{"compound": "wurtzite AlN", "space_group": "P63mc", "system": "interstitial N, charge -2, spin 1/2, about Cs symmetry, nucleus: N with 4 Al at 1.75 to 1.97 Å, with the most spin", "method": "r²SCAN on HSE06 geometries", "remark": "this charge is never the stable one", "C_Q(¹⁴N) [MHz]": 2.19, "N↑ − N↓ in the atom's Voronoi cell [electrons]": 0.424}